Computed values

1. Pd5AgAs (space group P4/mmm): r²SCAN Im ε_inter at ħω = 0.5 eV 42, Im ε_inter at ħω = 0.75 eV 37, Im ε_inter at ħω = 1 eV 39, Im ε_inter at ħω = 1.25 eV 33, Im ε_inter at ħω = 1.5 eV 23, Im ε_inter at ħω = 2 eV 16
2. Cr1 N6 Na3 Np2 (space group C2/m): r²SCAN V/N 13.1 Å³/atom
3. Ti2Ta4Si3C3 (space group C2/c): r²SCAN principal EFG component Vzz at the Ti site -0.36 ×10²¹ V/m², Ti quadrupolar asymmetry parameter ηQ 0.54, absolute value of eQV_zz/h at the titanium nucleus 2.15 MHz, highest Ti NQR frequency 0.446 MHz
4. Fr2PuBr6 (space group P-3m1): r2SCAN+rVV10 V/N 37.1 Å³/atom
5. Au1 Ba2 In2 (space group C2/m): r²SCAN reflectivity at 450 nm 45 %, reflectivity at 550 nm 42 %, reflectivity at 633 nm 45 %, reflectivity at 650 nm 47 %
6. Ti5Sn3 (space group P63/mcm), 119Sn Mössbauer spectrum: r²SCAN Sn isomer shift relative to CaSnO3 or SnO2 1.68 mm/s, ΔEQ(Sn) -1.05 mm/s, principal EFG component Vzz at the Sn site 11.3 ×10²¹ V/m², Sn quadrupolar asymmetry parameter ηQ 0.88
7. N1 Pt1 V2 (space group P63/mmc): r²SCAN ΔEf -0.94 eV atom⁻¹
8. Rb2AsI5 (space group I4mm): HSE06 calculated direct gap Eg^dir 2.77 eV, calculated band gap with SOC 2.39 eV, calculated spin-orbit-corrected direct band-gap energy 2.57 eV
9. Cr2 Cs3 H1 O8 (space group C2/m): r2SCAN shifted to the HSE06 gap direct absorption onset at α = 1 μm⁻¹ 4.42 eV, calculated absorption onset relative to the band gap 0.05 eV, direct absorption onset at α = 10 μm⁻¹ 4.47 eV, direct contribution to the absorption coefficient at 589 nm 0.00 per μm, ideal solar conversion efficiency of a 0.5 micron thick PV cell without phonon-assisted absorption 0.0 %
10. Cu2 Mg1 O8 P2 (space group P1): r2SCAN shifted to the HSE06 gap direct absorption onset at α = 1 μm⁻¹ 3.98 eV, calculated absorption onset relative to the band gap 0.03 eV, direct absorption onset at α = 10 μm⁻¹ 4.28 eV, direct contribution to the absorption coefficient at 589 nm 0.00 per μm, ideal solar conversion efficiency of a 0.5 micron thick PV cell without phonon-assisted absorption 0.0 %
11. Ag1 Br6 Li1 Np1 (space group P-31c): r2SCAN+U principal EFG component Vzz at the Li site -0.007 ×10²¹ V/m², Li quadrupolar asymmetry parameter ηQ 0.00, absolute value of eQV_zz/h at the lithium nucleus 0.0070 MHz, highest Li NQR frequency 0.0035 MHz, principal EFG component Vzz at the Ag site -0.57 ×10²¹ V/m², Ag quadrupolar asymmetry parameter ηQ 0.00
12. K1 Rb1 S2 Se1 Si1 (space group C2/m): r²SCAN r2SCAN-calculated gap in the absence of spin-orbit effects 2.82 eV